Calculated properties

Crystal; Space group; Case; Method; Substitution energy [eV]
barium titanate (BaTiO₃); P2₁/m; Sc on the Ba site (ScBa), 1 out of 6; MACE-MPA-0 (machine-learned potential); -0.8